Simulation summary

C15 LaRh₂ (space group Fd3̄m, No. 227) was studied in r²SCAN, where its elastic stiffness constant C11 equals 185 GPa, its elastic stiffness constant C12 equals 127 GPa and its elastic stiffness constant C44 equals 60.7 GPa.

KPrGeSe₄ (space group P2₁, No. 4) was studied in r2SCAN+rVV10, where its 3p orbital population per K atom (occupied states) equals 6.0, its normalized first moment of the occupied K 3p projected density of states about the VBM equals -13.31 eV, its 5d orbital population per Pr atom (occupied states) equals 1.8, its 4s orbital population per Ge atom (occupied states) equals 1.2, its normalized first moment of the occupied Ge 4s projected density of states about the VBM equals -9.37 eV and its 4p orbital population per Ge atom (occupied states) equals 2.3.

Ni₃Sn₂As₂ (space group R3̄m, No. 166) was studied in r²SCAN, where its small-sphere absorption in water over the 400–700 nm range equals 12 μm²/μm³ and its small-sphere absorption in water over the 700–1350 nm range equals 4.5 μm²/μm³.

LiPaSeS₂ (space group P2₁/m, No. 11) was studied in r²SCAN, where its me* equals 7.90 m0.

Within r2SCAN+rVV10, C₉H₁₁N₃O₃S₂ (space group P1̄, No. 2) is found to have an energy spacing of the two uppermost valence bands of 0.10 eV.

Within r²SCAN, BaAu₂Ga₅ (space group Immm, No. 71) is found to have a plasma frequency ωp of 4.67 eV, a vF,rms of 7.46 ×10⁵ m/s, a ρ0λ product of 17.7 ×10⁻¹⁶ Ω m², a lowest plasma frequency ωp of 4.18 eV, a ħω_p (max) of 4.96 eV and a resistivity × MFP along the best axis of 15.7 ×10⁻¹⁶ Ω m².

triclinic FeVO4 (space group P-1) was studied in r2SCAN+U, where its hole eff. mass (19° from [111]) equals 12 m0 and its hole eff. mass (16° from [11̄1]) equals 14 m0.

Within r²SCAN, Sr(PF₆)F (space group P1̄, No. 2) is found to have an elastic stiffness constant C45 of 0.7 GPa, an elastic stiffness constant C46 of 2.3 GPa and an elastic stiffness constant C56 of 5.1 GPa.

Within r2SCAN+rVV10, Tl2CdSnCl6 (space group R-3) is found to have a hole effective mass in the ab plane of 0.90 m0 and an effective mass of holes in the c direction of 1.1 m0.

Within r²SCAN, Rh₄PdPt₅ (space group P4/mmm, No. 123) is found to have an absorptive part ε2 of the interband dielectric function averaged from 800 to 2500 nm of 80.

La₂Pt₃CuGe₄ (space group P4̄m2, No. 115) was studied in r²SCAN, where its 3d orbital population per Cu atom (occupied states) equals 9.7, its centroid of the occupied Cu 3d PDOS (EF = 0) equals -3.11 eV, its 4s orbital population per Ge atom (occupied states) equals 1.4, its centroid of the occupied Ge 4s PDOS (EF = 0) equals -9.02 eV, its 4p orbital population per Ge atom (occupied states) equals 2.8 and its centroid of the occupied Ge 4p PDOS (EF = 0) equals -3.52 eV.

Na₂Fe(AsO₄)(CO₃) (space group P2₁/m, No. 11) was studied in r2SCAN+U, where its ⟨V_Bader⟩(Na) equals 8.8 Å3, its ⟨V_Bader⟩(Fe) equals 8.0 Å3, its ⟨V_Bader⟩(C) equals 3.4 Å3, its ⟨V_Bader⟩(As) equals 7.7 Å3 and its ⟨V_Bader⟩(O) equals 16.7 Å3.